DFT results

compound, space group, system, functional, remark, calculated smallest direct gap [eV]
triclinic C22H24S2, "P-1, No. 2", at 3 GPa, rVV10, doubtful: the cell isn't fully relaxed, 2.288